Simulation summary

We ran HSE06 on a slab model of the (100) surface of tungsten monoboride (WB) (≈10 Å thick, W → Mo substitution at the outermost W sites) and found that its vacuum work function is 4.4 eV.
We ran HSE06 on the (100) surface of MgPt5Al2 (space group I4/mmm) (8.0 Å film) and found that its vacuum work function is 4.7 eV.